Simulation summary

Within r2SCAN+rVV10 with HSE06 band edges, Fm-3m SrF2(111) on I4/mmm Ba2ZrS4(001) is found to have a valence band offset (SrF2 relative to Ba2ZrS4) of -4.46 eV and a conduction band offset (SrF2 relative to Ba2ZrS4) of 3.25 eV.
Fm-3m RbF(100) on R-3m LiCoO2(10-14) was studied in r2SCAN+rVV10 with HSE06 band edges, where its valence band offset (RbF relative to LiCoO2) equals -3.64 eV and its conduction band offset (RbF relative to LiCoO2) equals -0.155 eV.
Within r2SCAN+rVV10 with HSE06 band edges, a cubic RbCl(100)/orthorhombic InI(010) stack is found to have a valence band offset (RbCl relative to InI) of -2.98 eV and a conduction band offset (RbCl relative to InI) of 1.89 eV.
a cubic KBr(110)/orthorhombic HfGeTe4(010) stack was studied in r2SCAN+rVV10 with HSE06 band edges, where its valence band offset (KBr relative to HfGeTe4) equals -2.23 eV and its conduction band offset (KBr relative to HfGeTe4) equals 2.64 eV.
Within r2SCAN+rVV10 with HSE06 band edges, a rhombohedral InF3(01-12)/cubic ZnGa2O4(111) stack is found to have a valence band offset (InF3 relative to ZnGa2O4) of -4.62 eV and a conduction band offset (InF3 relative to ZnGa2O4) of -2.60 eV.
Within r2SCAN+rVV10 with HSE06 band edges, a cubic NaCl(100)/tetragonal Sm2O2Te(102) stack (remark: 4f levels left out) is found to have a valence band offset (NaCl relative to Sm2O2Te) of -4.17 eV and a conduction band offset (NaCl relative to Sm2O2Te) of 0.494 eV.
Within r2SCAN+rVV10 with HSE06 band edges, a cubic KCl(110)/tetragonal AgInSe2(101) stack is found to have a valence band offset (KCl relative to AgInSe2) of -2.17 eV and a conduction band offset (KCl relative to AgInSe2) of 3.54 eV.
a tetragonal RbAlF4(001)/monoclinic La2SiO5(100) stack was studied in r2SCAN+rVV10 with HSE06 band edges, where its valence band offset (RbAlF4 relative to La2SiO5) equals -2.38 eV and its conduction band offset (RbAlF4 relative to La2SiO5) equals 1.04 eV.
Within r2SCAN+rVV10 with HSE06 band edges, Fm-3m LiBr(100) on Fm-3m CaS(100) is found to have a valence band offset (LiBr relative to CaS) of -1.05 eV and a conduction band offset (LiBr relative to CaS) of 1.69 eV.
Within r2SCAN+rVV10 with HSE06 band edges, I41/amd TiO2(112) on P4/nmm SnO(001) is found to have a valence band offset (TiO2 relative to SnO) of -3.22 eV and a conduction band offset (TiO2 relative to SnO) of 0.132 eV.
Within r2SCAN+rVV10 with HSE06 band edges, a trigonal TiS2(0001)/rhombohedral InF3(11-20) stack, lattice match 3 is found to have a valence band offset (TiS2 relative to InF3) of 5.55 eV and a conduction band offset (TiS2 relative to InF3) of -0.271 eV.
P63mc GaN(11-20) on Pca21 Bi2MoO6(100) was studied in r2SCAN+rVV10 with HSE06 band edges, where its valence band offset (GaN relative to Bi2MoO6) equals 0.583 eV and its conduction band offset (GaN relative to Bi2MoO6) equals 0.738 eV.
Within r2SCAN+rVV10 with HSE06 band edges, a hexagonal CdBr2(0001) [4H polytype]/InSe(0001) [P6_3/mmc] stack is found to have a valence band offset (CdBr2 relative to InSe) of -2.20 eV and a conduction band offset (CdBr2 relative to InSe) of 0.565 eV.
Within r2SCAN+rVV10 with HSE06 band edges, a cubic RbF(100)/cubic PtP2(100) stack is found to have a valence band offset (RbF relative to PtP2) of -1.78 eV and a conduction band offset (RbF relative to PtP2) of 4.21 eV.
Within r2SCAN+rVV10 with HSE06 band edges, a hexagonal MoSe2(0001)/hexagonal BN(0001) stack is found to have a valence band offset (MoSe2 relative to BN) of 1.43 eV and a conduction band offset (MoSe2 relative to BN) of -2.69 eV.
a cubic Si(110)/orthorhombic Bi2SiO5(110) stack, lattice match 2 was studied in r2SCAN+rVV10 with HSE06 band edges, where its valence band offset (Si relative to Bi2SiO5) equals 1.97 eV and its conduction band offset (Si relative to Bi2SiO5) equals -0.650 eV.